DFT results

| Compound | Space group | Case | Functional | Remark | Result | experiment |
|---|---|---|---|---|---|---|
| Sn2HfTe6 | C2/m | on the lattice of Sn2TiTe6 | rVV10 | - | N(E) within ~0.2 eV of E_F 0.712 states/eV per atom | - |
| intermetallic Au₂Al | P2₁/m | - | hybrid DFT (HSE06) | - | N(E) within ~0.2 eV of E_F 0.183 states/eV per atom | - |
| intermetallic Pt₂IrCu₃ | P4/mmm | - | DFT-PBEsol | - | N(E) within ~0.2 eV of E_F 1.220 states/eV per atom; arithmetic mean of the Voigt and Reuss shear moduli 74.47 GPa; Young's modulus (Voigt–Reuss–Hill average) 202.4 GPa; C11 371.5 GPa; C12 171.8 GPa; C13 207.4 GPa | - |
| GePSrZn₂ | I4mm | - | optB88-vdW | - | N(E) within ~0.2 eV of E_F 0.214 states/eV per atom | - |
| dinickel boride | I4/mcm | - | rev-vdW-DF2 | - | N(E) within ~0.2 eV of E_F 0.607 states/eV per atom | - |
| intermetallic AuZn | P-6m2 | fixed AuAl cell | DFT-PBEsol | - | N(E) within ~0.2 eV of E_F 0.391 states/eV per atom | - |
| intermetallic PtIn₂ | Fm-3m | - | LDA (VWN) | - | N(E) within ~0.2 eV of E_F 0.387 states/eV per atom; average v_F 11.16 10⁵ m/s | - |
| TaCo2B2 | I4/mmm | -2.25% biaxial strain in the (110) plane, other dimensions held | DFT-PBEsol | - | N(E) within ~0.2 eV of E_F 0.549 states/eV per atom; elastic strain energy 25.03 meV/atom; mean in-plane normal stress in the tension-positive convention -20.11 GPa | - |
| intermetallic CaMgZn₂In | I-4m2 | fixed CaMgZn₂Al cell | r2SCAN+D4 | - | N(E) within ~0.2 eV of E_F 0.434 states/eV per atom | - |
| molybdenum nitride (Mo₃N) | R-3c | fixed Ti₃N cell | r2SCAN+SOC | - | N(E) within ~0.2 eV of E_F 0.699 states/eV per atom | - |
| intermetallic Ta₂CrIr | P4/mmm | at 8 GPa | DFT (LDA) | - | N(E) within ~0.2 eV of E_F 0.611 states/eV per atom; average v_F 4.109 10⁵ m/s | - |
| intermetallic LaYAl₂ | Amm2 | - | optPBE-vdW | - | N(E) within ~0.2 eV of E_F 0.950 states/eV per atom; average v_F 2.180 10⁵ m/s | - |
| MoMn2Al | Fm-3m | - | rVV10 | - | N(E) within ~0.2 eV of E_F 0.801 states/eV per atom; average v_F 2.347 10⁵ m/s; spin polarization near E_F -78.40 %; maximum atom-resolved spin moment 0.660 Bohr magnetons | - |
| L12 FePt3 | Pm-3m | - | mBEEF | not the ground state | N(E) within ~0.2 eV of E_F 0.834 states/eV per atom; average v_F 4.147 10⁵ m/s; spin polarization near E_F -21.18 %; maximum atom-resolved spin moment 3.493 Bohr magnetons | ordered moment 3.3 μB (Cu3Au type, for Fe, atomically ordered, neutron diffraction) |
| InAl2NSb2 | Cm | - | DFT-PBEsol | - | N(E) within ~0.2 eV of E_F 0.211 states/eV per atom | - |
| RhPd2Sn | P4/mmm | on the lattice of RhNi2Sn | DFT (r2SCAN) | - | N(E) within ~0.2 eV of E_F 0.769 states/eV per atom; average v_F 3.547 10⁵ m/s | - |